First-principles data

Task: estimate the PBEsol result for a neutral Hf vacancy (site 1 of 2) in hexagonal Hf4AlC2Te in P-6m2 (cell size N_atoms = 32).
Answer: density of states within about 0.4 eV of the Fermi level 0.317 states/eV per atom

Task: estimate the BEEF-vdW result for orthorhombic YSc3Pd8Cu4 in Immm.
Answer: density of states within about 0.4 eV of the Fermi level 0.334 states/eV per atom

Task: estimate the PBEsol result for a neutral Ti vacancy in CuTiZrS4 in Imma (28-atom cell).
Answer: density of states within about 0.4 eV of the Fermi level 0.238 states/eV per atom

Task: estimate the r2SCAN+SOC result for tetragonal TaW4Ir5 in P4/mmm.
Answer: density of states within about 0.4 eV of the Fermi level 0.504 states/eV per atom

Q: What does PBEsol give for tetragonal CuNiO2 in I4122?
A: The density of states within about 0.4 eV of the Fermi level is 0.566 states/eV per atom and the energy of mixing from CuO and NiO in the P42/mmc structure is 5.753 meV/atom.

Q: What does r²SCAN give for a Ni substitutional on Ir in cubic IrPt3 in Pm-3m (sublattice concentration 1/8)?
A: The density of states within about 0.4 eV of the Fermi level is 1.395 states/eV per atom.

Q: What does BEEF-vdW give for Y8BiTe4Se3 in R-3m?
A: The density of states within about 0.4 eV of the Fermi level is 0.488 states/eV per atom.

Q: What does r²SCAN give for triclinic Bi3As2Se2 in P-1?
A: The density of states within about 0.4 eV of the Fermi level is 0.284 states/eV per atom.

Task: estimate the LDA result for neutral interstitial N in trigonal Zr5TiN6 in P-3m1 (cell size N_atoms = 36).
Answer: density of states within about 0.4 eV of the Fermi level 0.319 states/eV per atom

Task: estimate the PBEsol result for a Ru substitutional on Ir in tetragonal IrNi2Zn4 in I4/mmm (sublattice concentration 1/4).
Answer: density of states within about 0.4 eV of the Fermi level 0.388 states/eV per atom

Task: estimate the r2SCAN+SOC result for Pb substituting for Ge (4-fold site) in Ca2PtGe2 in C2/m (1 in 12).
Answer: density of states within about 0.4 eV of the Fermi level 0.393 states/eV per atom

Q: What does r²SCAN give for a neutral Ga vacancy (10-fold site) in tetragonal BaZn2Ga6 in P4/mmm (cell size N_atoms = 36)?
A: The density of states within about 0.4 eV of the Fermi level is 0.331 states/eV per atom.

Q: What does mBEEF give for Ta3Ti3WCo5 in Imm2?
A: The density of states within about 0.4 eV of the Fermi level is 0.654 states/eV per atom, the spin polarisation near the Fermi level is 57.45 % and the largest spin moment on one atom is 1.449 μB.

Task: estimate the HSE06 result for a Bi substitutional on vanadium in L12 VPd3 (sublattice concentration 1/8) (remark: not the ground state; doubtful: the run may have ended in a false, metastable or unconverged electronic or spin state).
Answer: density of states within about 0.4 eV of the Fermi level 0.396 states/eV per atom, spin polarisation near the Fermi level 28.97 %, net spin moment of the cell 12.45 μB and largest spin moment on one atom 2.045 μB

Task: estimate the HSE06 result for a Si substitutional on C in hexagonal Nb2CN in P-6m2 (sublattice concentration 1/8).
Answer: density of states within about 0.4 eV of the Fermi level 0.329 states/eV per atom

Q: What does LDA give for monoclinic CaMg2Cu2 in C2/m?
A: The density of states within about 0.4 eV of the Fermi level is 0.436 states/eV per atom.

Task: estimate the PBEsol result for a Lu substitutional on Y in tetragonal Y2Pt3AlSi4 in P-4m2 (sublattice concentration 1/8).
Answer: density of states within about 0.4 eV of the Fermi level 0.273 states/eV per atom

Q: What does r²SCAN give for cubic Ti3Sn in Pm-3m?
A: The density of states within about 0.4 eV of the Fermi level is 1.345 states/eV per atom.

Q: What does vdW-DF3-opt2 give for a neutral Al-on-Nb antisite (site 4 of 5) in orthorhombic TiNb12Al3 in Pmmm (cell size N_atoms = 32)?
A: The density of states within about 0.4 eV of the Fermi level is 1.045 states/eV per atom.

Task: estimate the HSE06 result for a neutral Ca-on-Bi antisite in hexagonal Ca5Bi3O12 in P-62m (cell size N_atoms = 40).
Answer: density of states within about 0.4 eV of the Fermi level 0.212 states/eV per atom

Q: What does PBEsol give for tetragonal TiAu4 in I4/m (remark: doubtful: the average over energy may be far from the value at the Fermi level itself, and can even change the other way)?
A: The density of states within about 0.4 eV of the Fermi level is 0.736 states/eV per atom.

Task: estimate the HSEsol result for a neutral Cu-on-Mg antisite in trigonal Mg3Y3IrAgCu in P3 (cell size N_atoms = 27).
Answer: density of states within about 0.4 eV of the Fermi level 0.624 states/eV per atom

Q: What does r²SCAN give for ZrCoGe in P4/nmm?
A: The density of states within about 0.4 eV of the Fermi level is 0.639 states/eV per atom.

Q: What does r²SCAN give for a Fe substitutional on Al in cubic La6Al2NO in Fm-3m (sublattice concentration 1/8) (remark: doubtful: the run may have ended in a false, metastable or unconverged electronic or spin state)?
A: The density of states within about 0.4 eV of the Fermi level is 0.646 states/eV per atom, the spin polarisation near the Fermi level is -8.23 %, the net spin moment of the cell is 1.759 μB and the largest spin moment on one atom is 3.349 μB.